Calculated properties

LAK on r²SCAN geometries gives an O atom (bonded to 1 In, 1 Ga and 2 Zn at 1.92 to 2.26 Å) in amorphous In-Ga-Zn-O (In:Ga:Zn = 2:1:1) (defect-free, melt-quenched sample 3) (remark: such values missed their lab check; a learned potential made the glass) a ¹⁷O quadrupolar coupling constant C_Q of 2.87 MHz.

LAK on r²SCAN geometries gives an O atom (bonded to 2 In and 2 Ga; 2.99 Å from the defect) at an O vacancy holding one H (charge -1; as H on metal; the missing O was bonded to 1 In and 3 Ga; nearest metals Ga at 1.5 Å, Ga at 2.1 Å, Ga at 2.1 Å, In at 2.3 Å and In at 3.5 Å) in amorphous In-Ga-O with In:Ga = 1:5 (remark: such values missed their lab check; a learned potential made the glass; metals trap two of the electrons, and in HSE06 such forms are almost never as stable as charge +1) a ¹⁷O quadrupolar coupling constant C_Q of 3.74 MHz.

r2SCAN meta-GGA gives an O atom (bonded to 1 In and 2 Ga; 3.42 Å from the defect) at an O vacancy holding one H (charge -1; as H on metal; the missing O was bonded to 1 Ga and 2 Zn; nearest metals Ga at 1.8 Å, Zn at 2.1 Å, Zn at 2.6 Å, In at 2.9 Å and Ga at 3.1 Å) in amorphous InGaZnO4 of low density (5.53 g/cm³) (remark: such values missed their lab check; a learned potential made the glass; the structure isn't a minimum in HSE06; it may ionize in a larger cell; metals trap two of the electrons, and in HSE06 such forms are almost never as stable as charge +1; includes a lasting rearrangement of the glass) a ¹⁷O quadrupolar coupling constant C_Q of 4.18 MHz and a η_Q of 0.28.

LAK on r²SCAN geometries gives an O atom (bonded to 2 In and 1 Zn at 1.91 to 2.07 Å) in amorphous In-Ga-Zn oxide (In:Ga:Zn = 2:2:1) (defect-free, quenched sample 5) (remark: such values missed their lab check; a learned potential made the glass; the sign means little, as η is near 1) a ¹⁷O quadrupolar coupling constant C_Q of 3.72 MHz.

HSE06 on r²SCAN geometries gives an O atom (neighbours In at 2.04 Å (which has 6 O), In at 2.14 Å (5 O), In at 2.15 Å (7 O); 3.4 Å from the defect) at an O vacancy (charge 0; the missing O was bonded to 1 In and 2 Ga; nearest metals Ga at 1.4 Å, Ga at 1.6 Å, In at 2.6 Å, In at 3.8 Å and In at 3.9 Å) in amorphous In-Ga-O with In:Ga = 1:1 (remark: such values missed their lab check; a learned potential made the glass; the sign means little, as η is near 1) a ¹⁷O quadrupolar coupling constant C_Q of 2.76 MHz and a η_Q of 0.86.

LAK on r²SCAN geometries gives an O atom (bonded to 4 In at 2.10 to 2.34 Å) in amorphous In-Ga-Zn-O (In:Ga:Zn = 3:1:2) (defect-free, melt-quenched sample 7) (remark: such values missed their lab check; a learned potential made the glass) a ¹⁷O quadrupolar coupling constant C_Q of 1.45 MHz.

r2SCAN meta-GGA predicts that an O atom (bonded to 4 Zn; 3.50 Å from the defect) at interstitial H (charge -1; as H on metal; nearest metals In at 1.8 Å, In at 2.0 Å, Zn at 3.0 Å, Zn at 3.0 Å and Zn at 3.2 Å) in amorphous In-Ga-Zn-O (In:Ga:Zn = 1:1:4) (remark: such values missed their lab check; a learned potential made the glass; usually not the lowest form at this charge; includes a lasting rearrangement of the glass) has a ¹⁷O quadrupolar coupling constant C_Q of 0.89 MHz and a η_Q of 0.24.

r2SCAN meta-GGA predicts that an O atom (bonded to 2 In, 1 Ga and 1 Zn; 3.72 Å from the defect) at interstitial H (charge +1; as a hydroxyl; nearest metals Zn at 2.3 Å, In at 2.5 Å, Zn at 2.6 Å, In at 2.7 Å and Zn at 3.2 Å) in amorphous In-Ga-Zn-O (In:Ga:Zn = 1:1:2) (remark: such values missed their lab check; a learned potential made the glass) has a ¹⁷O quadrupolar coupling constant C_Q of 2.83 MHz and a η_Q of 0.51.

HSE06 on r²SCAN geometries gives an O atom (bonded to 2 In and 1 Ga; 2.85 Å from the defect) at an O vacancy holding one H (charge +1; as H on metal; the missing O was bonded to 3 In and 1 Zn; nearest metals In at 1.9 Å, Zn at 2.0 Å, In at 2.5 Å, In at 3.1 Å and Zn at 3.5 Å) in amorphous In-Ga-Zn-O (In:Ga:Zn = 4:2:3) (remark: such values missed their lab check; a learned potential made the glass) a ¹⁷O quadrupolar coupling constant C_Q of 4.04 MHz.

LAK on r²SCAN geometries predicts that an O atom (bonded to 3 Ga; 3.48 Å from the defect) at interstitial H (charge +1; as a hydroxyl; nearest metals Ga at 2.5 Å, Ga at 2.6 Å, Ga at 2.9 Å, Ga at 3.0 Å and Ga at 3.3 Å) in amorphous Ga2O3 (remark: such values missed their lab check; a learned potential made the glass) has a ¹⁷O quadrupolar coupling constant C_Q of 5.99 MHz.

r2SCAN meta-GGA predicts that an O atom (bonded to 3 Ga; to 4 Ga without the defect; 3.39 Å from the defect) at interstitial H (charge -1; as H on metal; nearest metals Ga at 1.6 Å, Ga at 2.4 Å, Ga at 2.9 Å, Ga at 3.0 Å and Zn at 3.1 Å) in amorphous Ga-Zn-O with Ga:Zn = 5:1 (remark: such values missed their lab check; a learned potential made the glass; usually not the lowest form at this charge) has a ¹⁷O quadrupolar coupling constant C_Q of 3.40 MHz and a η_Q of 0.67.

LAK on r²SCAN geometries gives an O atom (bonded to 2 Ga and 2 Zn; 3.48 Å from the defect) at interstitial H (charge +1; as a hydroxyl; nearest metals Ga at 2.4 Å, Zn at 2.6 Å, In at 2.6 Å, Ga at 2.7 Å and Zn at 2.9 Å) in amorphous In-Ga-Zn-O (In:Ga:Zn = 1:3:2) (remark: such values missed their lab check; a learned potential made the glass; the sign means little, as η is near 1) a ¹⁷O quadrupolar coupling constant C_Q of 1.90 MHz.

LAK on r²SCAN geometries predicts that an O atom (bonded to 4 In at 2.12 to 2.25 Å) in amorphous In-Ga-O with In:Ga = 2:1 (defect-free, melt-quenched sample 2) (remark: such values missed their lab check; a learned potential made the glass; the sign means little, as η is near 1) has a ¹⁷O quadrupolar coupling constant C_Q of 1.91 MHz.

HSE06 on r²SCAN geometries gives an O atom (bonded to 3 In and 1 Zn; 3.37 Å from the defect) at an O vacancy holding one H (charge +1; as H on metal; the missing O was bonded to 4 In; nearest metals In at 2.1 Å, In at 2.2 Å, In at 2.8 Å, Zn at 3.2 Å and In at 3.2 Å) in amorphous In-Zn oxide (In:Zn = 1:1) (remark: such values missed their lab check; a learned potential made the glass; includes a lasting rearrangement of the glass) a ¹⁷O quadrupolar coupling constant C_Q of -2.55 MHz.

HSE06 on r²SCAN geometries gives an O atom (bonded to 1 Ga and 3 Zn at 1.90 to 2.24 Å) in amorphous Ga-Zn-O with Ga:Zn = 1:1 (defect-free, melt-quenched sample 2) (remark: such values missed their lab check; a learned potential made the glass) a ¹⁷O quadrupolar coupling constant C_Q of 3.45 MHz.

r2SCAN meta-GGA predicts that an O atom (bonded to 4 In at 2.10 to 2.52 Å) in amorphous In-Ga-Zn-O (In:Ga:Zn = 10:1:1) (defect-free, melt-quenched sample 3) (remark: such values missed their lab check; a learned potential made the glass) has a ¹⁷O quadrupolar coupling constant C_Q of 2.69 MHz and a η_Q of 0.35.

LAK on r²SCAN geometries predicts that an O atom (neighbours Ga at 1.91 Å (which has 4 O), Ga at 1.92 Å (5 O), In at 2.18 Å (6 O); 3.41 Å from the defect) at an O vacancy (charge +2; the missing O was bonded to 4 In; nearest metals In at 2.0 Å, In at 2.2 Å, In at 2.5 Å, Ga at 3.2 Å and In at 3.5 Å) in amorphous In-Ga-O with In:Ga = 1:2 (remark: such values missed their lab check; a learned potential made the glass; includes a lasting rearrangement of the glass) has a ¹⁷O quadrupolar coupling constant C_Q of 4.26 MHz and a η_Q of 0.47.

HSE06 on r²SCAN geometries predicts that an O atom (bonded to 2 In and 1 Ga; to 1 In and 2 Ga without the defect; 1.98 Å from the defect) at an O vacancy (charge +2; the missing O was bonded to 1 In and 2 Ga; nearest metals In at 1.8 Å, Ga at 1.9 Å, Ga at 2.2 Å, Ga at 3.5 Å and Zn at 3.7 Å) in amorphous In-Ga-Zn-O (In:Ga:Zn = 1:2:1) (remark: such values missed their lab check; a learned potential made the glass; includes a lasting rearrangement of the glass) has a ¹⁷O quadrupolar coupling constant C_Q of 6.28 MHz.

HSE06 on r²SCAN geometries predicts that an O atom (bonded to 1 In and 2 Ga; 3.32 Å from the defect) at an O vacancy (charge +2; the missing O was bonded to 3 Ga; nearest metals Ga at 1.8 Å, Ga at 2.1 Å, Ga at 2.3 Å, In at 2.8 Å and Ga at 3.3 Å) in amorphous In-Ga-Zn-O (In:Ga:Zn = 1:4:1) (remark: such values missed their lab check; a learned potential made the glass; includes a lasting rearrangement of the glass) has a ¹⁷O quadrupolar coupling constant C_Q of 5.54 MHz.

r²SCAN with semicore states gives an O atom (bonded to 3 In and 1 Ga at 1.85 to 2.46 Å) in amorphous In-Ga-Zn oxide (In:Ga:Zn = 3:2:1) (defect-free, quenched sample 1) (remark: such values missed their lab check; a learned potential made the glass) a ¹⁷O quadrupolar coupling constant C_Q of 3.20 MHz.

r2SCAN meta-GGA gives an O atom (bonded to 2 In, 1 Ga and 1 Zn; 3.38 Å from the defect) at an O vacancy holding one H (charge -1; as H on metal; the missing O was bonded to 2 In and 2 Zn; nearest metals In at 2.2 Å, In at 2.2 Å, Zn at 2.5 Å, Zn at 2.9 Å and Zn at 3.0 Å) in amorphous In-Ga-Zn-O (In:Ga:Zn = 2:1:2) (remark: such values missed their lab check; a learned potential made the glass; it may ionize in a larger cell; metals trap two of the electrons, and in HSE06 such forms are almost never as stable as charge +1; includes a lasting rearrangement of the glass) a ¹⁷O quadrupolar coupling constant C_Q of 1.40 MHz and a η_Q of 0.88.

r²SCAN with semicore states predicts that an O atom (bonded to 1 In, 1 Ga and 1 Zn at 1.82 to 2.17 Å) in amorphous In-Ga-Zn-O (In:Ga:Zn = 2:1:3) (defect-free, melt-quenched sample 2) (remark: such values missed their lab check; a learned potential made the glass; the sign means little, as η is near 1) has a ¹⁷O quadrupolar coupling constant C_Q of 3.67 MHz.

LAK on r²SCAN geometries predicts that an O atom (bonded to 3 In and 1 Zn; 3.83 Å from the defect) at an O vacancy (charge 0; the missing O was bonded to 4 In; nearest metals In at 1.5 Å, In at 2.1 Å, In at 2.2 Å, In at 2.6 Å and Zn at 3.7 Å) in amorphous In-Ga-Zn-O (In:Ga:Zn = 5:1:6) (remark: such values missed their lab check; a learned potential made the glass) has a ¹⁷O quadrupolar coupling constant C_Q of -0.81 MHz.

LAK on r²SCAN geometries predicts that an O atom (bonded to 1 In and 3 Zn at 1.99 to 2.11 Å) in amorphous In-Zn-O with In:Zn = 1:2 (defect-free, melt-quenched sample 1) (remark: such values missed their lab check; a learned potential made the glass) has a ¹⁷O quadrupolar coupling constant C_Q of 2.66 MHz.